Calculated properties

Crystal	System	Theory	Remark	Quadrupole coupling C_Q of ¹⁷O [MHz]	Field-gradient asymmetry η
low-density non-crystalline InGaZnO₄ (mass density 5.24 g/cm³)	O atom (bonded to 1 In, 1 Ga and 1 Zn at 1.84 to 2.08 Å), quenched, defect-free, sample ID 8	DFT-r2SCAN	such values missed their lab check; a learned potential made the glass	5.29	0.23